1. ordered BaZnSi<sub>0.5</sub>Ge<sub>0.5</sub> (P-6m2, hexagonal): MACE-MPA-0 (machine-learned potential) (remark: without LO-TO splitting) highest zone-center phonon 205 cm⁻¹
2. SrSnZnSb<sub>2</sub> (Cmc2<sub>1</sub>, orthorhombic): r2SCAN (remark: doubtful: it relaxed to a cell whose proportions differ from the given one's by over 8%; without LO-TO splitting) highest zone-center phonon 156 cm⁻¹